Simulation summary

An O atom (bonded to 4 In; 2.49 Å from the defect) at an O vacancy holding two H (charge 0; as two H on metals; the missing O was bonded to 2 In and 1 Ga; nearest metals Ga at 1.9 Å, In at 2.3 Å, In at 2.3 Å, In at 3.5 Å and Zn at 4.0 Å) in low-density a-InGaZnO<sub>4</sub> (ρ = 4.75 g/cm³) was studied in r2SCAN meta-GGA (remark: not checked against measurements; a learned potential made the glass; with the core hole its sign may differ), where its initial-state O 1s binding energy relative to the average for oxygen in the defect-free film equals 0.51 eV and its initial-state ΔBE(O 1s) vs. the same atom without the defect equals 0.33 eV.